Simulation summary

grain-boundary diffusion of W along the (11$\bar{2}$2)[1$\bar{1}$00] symmetric tilt boundary of hcp Ru
functional: RPBE
remark: the same calculation in r2SCAN missed its lab check
energy penalty for substitutional occupancy by W relative to its most stable state there: 0.00 eV
energy difference between the substitutional W–vacancy pair on Ru sites and the most stable state of W there: 2.10 eV